First-principles data

Q: What does DFT-r2SCAN give for CuSnP [P-62m]?
A: The ρ is 6.580 g cm⁻³, the average nearest-neighbor distance ⟨d_NN⟩ is 2.602 Å, the unit-cell edge length a is 6.522 Å, the lattice parameter c is 4.382 Å and the average distance from the Sn site to its 15 nearest neighbors is 3.147 Å.